Q: What does DFT (r2SCAN) give for K2AgFeF6 in Fm-3m?
A: The calculated minimum vertical gap between the valence and conduction bands is 1.32 eV.

Q: What does hybrid DFT (HSE06) give for Hf2Lu2O7 in P1?
A: The calculated minimum vertical gap between the valence and conduction bands is 5.52 eV, the calculated band gap including spin-orbit coupling is 5.51 eV, the density ρ is 9.96 g/cc and the ΔE vs. competing phases is 34 meV/atom.
When Hf2Lu2O7 (disordered fluorite, Fm-3m) is measured, the density is 9.4 g/cm³ (approximate value).

Q: What does r²SCAN+rVV10 give for Co2SiSe4 in I-4?
A: The calculated minimum vertical gap between the valence and conduction bands is 0.64 eV.

Task: estimate the hybrid DFT (HSE06) result for CoLiO2 in Pmmn.
Answer: calculated minimum vertical gap between the valence and conduction bands 2.94 eV

Task: estimate the hybrid DFT (HSE06) result for BiRbF6 in Fm-3m.
Answer: calculated minimum vertical gap between the valence and conduction bands 5.68 eV

Task: estimate the hybrid DFT (HSE06) result for ZnLiP in P6_3mc.
Answer: calculated minimum vertical gap between the valence and conduction bands 2.06 eV

Task: estimate the hybrid DFT (HSE06) result for Bi4Ca5Ra in P-3m1.
Answer: calculated minimum vertical gap between the valence and conduction bands 1.27 eV

Q: What does DFT (r2SCAN) give for TcSe2O6 in Pa-3?
A: The calculated minimum vertical gap between the valence and conduction bands is 1.52 eV.

Task: estimate the hybrid DFT (HSE06) result for ZnBeS2 in I-42d.
Answer: calculated minimum vertical gap between the valence and conduction bands 4.15 eV

Task: estimate the hybrid DFT (HSE06) result for NbAg2RbO4 in I-42m.
Answer: calculated minimum vertical gap between the valence and conduction bands 3.77 eV, density ρ 5.45 g/cc and ΔE vs. competing phases 66 meV/atom

Q: What does hybrid DFT (HSE06) give for Mn5O8 in C2/m?
A: The calculated minimum vertical gap between the valence and conduction bands is 2.65 eV and the density ρ is 4.94 g/cc.
Experimentally, Mn5O8 (C2/m) has a density of 4.85 g/cm³ (monoclinic, 293 K).

Q: What does hybrid DFT (HSE06) give for PtCs2I4 in P4/mmm?
A: The calculated minimum vertical gap between the valence and conduction bands is 2.53 eV.

Q: What does hybrid DFT (HSE06) give for Li4AgF5 in R-3m?
A: The calculated minimum vertical gap between the valence and conduction bands is 5.09 eV.

Task: estimate the hybrid DFT (HSE06) result for HfBeO3 in R-3c.
Answer: calculated minimum vertical gap between the valence and conduction bands 6.78 eV, density ρ 7.48 g/cc and ΔE vs. competing phases 123 meV/atom

Task: estimate the HSEsol result for CuPt-ordered GaInP2.
Answer: calculated minimum vertical gap between the valence and conduction bands 1.53 eV, density ρ 4.56 g/cc and ΔE vs. competing phases 39 meV/atom
In the lab, GaInP2 (R3m) shows a band gap of 1.85 eV (CuPt-ordered, 298 K, ordered alloy, smallest gap observed).

Task: estimate the hybrid DFT (HSE06) result for ZrHf2Ba3O9 in P4/mmm.
Answer: calculated minimum vertical gap between the valence and conduction bands 5.08 eV, calculated band gap including spin-orbit coupling 4.86 eV, density ρ 7.61 g/cc and ΔE vs. competing phases 0 meV/atom